We ran PET-OMat-S (machine-learned potential) on neutral antisite aluminum on the phosphorus sublattice (site 2 of 2) in trigonal Al₃P₂As (space group P3m1) (-1.2% equibiaxial strain in (0001) ∥ cubic {111}, supercell size: 24 atoms, pure elemental reservoirs) and found that its formation enthalpy is 3.87 eV.

We ran MACE-MPA-0+D3(BJ) (machine-learned potential) on neutral antisite tungsten on the molybdenum sublattice (next to 3 S and 3 Se) in monoclinic MoWSSe₃ (space group Cm) (relative to the pure elements, supercell of 24 atoms) and found that its formation enthalpy is 0.19 eV.

When neutral antisite tellurium on the lead sublattice in rhombohedral PbSnTe₂ (lead tin telluride) (space group R3̄m) (relative to the pure elements, supercell of 28 atoms) is calculated with PET-OMat-S (machine-learned potential), the formation enthalpy is 1.51 eV.

When a neutral silver vacancy (6-fold site) in trigonal Ag₅Pb₂O₆ (silver lead oxide) (space group P3̄1m) (relative to the pure elements, supercell of 26 atoms) is calculated with DFT-PBE, the formation enthalpy is 0.47 eV.

When a neutral nitrogen vacancy in willemite-II silicon nitride (space group I4̄3d) (28-site supercell, μ_Si at the Si-rich limit) is calculated with DFT (LDA) (remark: doubtful: it includes the strain energy of another functional's geometry), the formation enthalpy is 3.51 eV.

When a neutral Cd vacancy in CdAlInTe4 (space group I-4) (35-atom cell, from the pure elements) is calculated with DFT-PBEsol (remark: doubtful: it includes the strain energy of another functional's geometry), the formation enthalpy is 2.51 eV.

We ran PET-OMat-S (machine-learned potential) on a neutral nickel vacancy in tetragonal Mn-Fe-Pt-Ni compound MnFePtNi (space group P4mm) (relative to the pure elements, supercell of 32 atoms) and found that its formation enthalpy is 1.58 eV.

We ran DFT-PBE on a neutral selenium vacancy in hexagonal La₂SSe₂ (space group P6̄m2) (relative to the pure elements, supercell of 35 atoms) and found that its formation enthalpy is 2.20 eV.

When a neutral boron vacancy in monoclinic tungsten monoboride (space group C2/c) (32-site supercell, μ_W at the W-rich limit) is calculated with DFT-PBE, the formation enthalpy is -0.33 eV.

When a neutral zinc vacancy (14-fold site) in monoclinic Sc-Zn compound ScZn₁₂ (space group C2/m) (26-site supercell, μ_Zn at the Zn-rich limit) is calculated with DFT-r2SCAN (remark: doubtful: it includes the strain energy of another functional's geometry), the formation enthalpy is 0.83 eV.

We ran SevenNet-0+D3(BJ) (machine-learned potential) on a neutral H interstitial in Al3GaO6 (space group R3) (40-atom cell, from the pure elements) and found that its formation enthalpy is 1.62 eV.

When neutral antisite carbon on the zirconium sublattice in rhombohedral ZrSiC₂ (space group R3m) (biaxially strained by +3.6% in the (0001) plane (ordered-cell indices), supercell of 28 atoms, chemical potentials of the pure elements) is calculated with DFT-PBE (remark: doubtful: it includes the strain energy of another functional's geometry), the formation enthalpy is 4.13 eV.

We ran DFT-PBEsol on neutral antisite cadmium on the zinc sublattice in tetragonal CdHg₂ZnTe₄ (cadmium mercury zinc telluride) (space group I4̄) (relative to the pure elements, supercell of 32 atoms) and found that its formation enthalpy is 0.08 eV.

When a neutral niobium self-interstitial in hexagonal GaNbC₂ (gallium niobium carbide) (space group P6₃mc) (relative to the pure elements, supercell of 32 atoms) is calculated with PBE+rVV10L (remark: doubtful: it includes the strain energy of another functional's geometry), the formation enthalpy is 0.73 eV.

When a neutral arsenic vacancy (site 1 of 6) in triclinic InGaAlAs₃ (indium gallium aluminum arsenide) (space group P1) (relative to the pure elements, supercell of 24 atoms) is calculated with PBE+D3 (remark: doubtful: it includes the strain energy of another functional's geometry), the formation enthalpy is 2.85 eV.

When a neutral C vacancy (site 2 of 2) in Ta6C2N (space group P312) (27-atom cell, from the pure elements) is calculated with PW91 (remark: doubtful: it includes the strain energy of another functional's geometry), the formation enthalpy is 2.33 eV.

When a neutral Se-on-S antisite (site 1 of 3) in a sheet of Sn2S3Se (36-atom cell, from the pure elements) is calculated with DFT-r2SCAN, the formation enthalpy is 0.15 eV.

When neutral antisite yttrium on the aluminum sublattice in cubic yttrium dialuminide (space group Fd3̄m) (24-site supercell, μ_Al at the Al-rich limit) is calculated with DFT-PBEsol, the formation enthalpy is 3.50 eV.

We ran DFT-PBEsol on a neutral nitrogen vacancy (next to 1 Al and 3 In) in trigonal InGaAlN₃ (indium gallium aluminum nitride) (space group P3m1) (relative to the pure elements, supercell of 36 atoms) and found that its formation enthalpy is 1.80 eV.

We ran DFT-PBEsol on the neutral oxygen interstitial in trigonal NiCo₂Si₆ (nickel cobalt silicide) (space group P3̄m1) (relative to the pure elements, supercell of 36 atoms) (remark: doubtful) and found that its formation enthalpy is -0.66 eV.

When neutral antisite aluminum on the indium sublattice in hexagonal InAlO₃ (indium aluminum oxide) (space group P6₃/mmc) (relative to the pure elements, supercell of 30 atoms) is calculated with MACE-MPA-0 (machine-learned potential), the formation enthalpy is -3.06 eV.

When a neutral molybdenum vacancy in monoclinic W-Mo compound W₇Mo (space group C2/m) (32-site supercell, μ_Mo at the Mo-rich limit) is calculated with DFT-r2SCAN, the formation enthalpy is 3.55 eV.

We ran SevenNet-l3i5 (machine-learned potential) on a neutral hafnium vacancy (site 1 of 2) in rhombohedral Hf₃TiC₄ (hafnium titanium carbide) (space group R3̄m) (relative to the pure elements, supercell of 32 atoms) and found that its formation enthalpy is 8.29 eV.

When a neutral hafnium vacancy in tetragonal Pb₂HfTiO₆ (lead hafnium titanium oxide) (space group P4mm) (relative to the pure elements, supercell of 40 atoms) is calculated with revPBE (remark: doubtful: it includes the strain energy of another functional's geometry), the formation enthalpy is 13.19 eV.

When neutral antisite aluminum on the phosphorus sublattice (site 1 of 2) in orthorhombic Al₂Ga₂P₃As (space group Pmm2) (relative to the pure elements, supercell of 32 atoms) is calculated with MACE-MPA-0 (machine-learned potential), the formation enthalpy is 2.46 eV.

We ran DFT-PBEsol on a neutral tin vacancy (site 2 of 2) in triclinic Sn₂Si₇C (space group P1) (relative to the pure elements, supercell of 30 atoms) and found that its formation enthalpy is 1.10 eV.

When neutral antisite aluminum on the arsenic sublattice (4-fold site) in rhombohedral AlB₃P₂As₂ (space group R3m) (relative to the pure elements, supercell of 32 atoms) is calculated with PET-OMat-S (machine-learned potential), the formation enthalpy is 1.84 eV.

We ran DFT-PBE on neutral antisite gallium on the scandium sublattice in rhombohedral ScGaN₂ (scandium gallium nitride) (space group R3̄m) (+1% equibiaxial strain in (0001) ∥ cubic {111}, supercell size: 28 atoms, pure elemental reservoirs) and found that its formation enthalpy is 3.83 eV.

We ran PW91 on a neutral P vacancy in GaP (space group R-3m) (under +0.75% of biaxial strain in the (0001) plane, 28-atom cell, P-rich) (remark: doubtful: it includes the strain energy of another functional's geometry) and found that its formation enthalpy is 2.33 eV.

When neutral antisite silicon on the carbon sublattice (next to 3 Nb and 1 Si) in rhombohedral NbSiC₂ (space group R3m) (relative to the pure elements, supercell of 28 atoms) is calculated with LAK (remark: doubtful: it includes the strain energy of another functional's geometry), the formation enthalpy is 2.88 eV.

When a neutral oxygen vacancy (site 1 of 2) in rhombohedral MgZnSn₂O₆ (magnesium zinc tin oxide) (space group R3) (relative to the pure elements, supercell of 40 atoms) is calculated with PBE+D3 (remark: doubtful: it includes the strain energy of another functional's geometry), the formation enthalpy is 3.80 eV.

We ran DFT-PBEsol on a neutral tellurium self-interstitial in wurtzite cadmium telluride (space group P6₃mc) (36-site supercell, μ_Cd at the Cd-rich limit) and found that its formation enthalpy is 2.36 eV.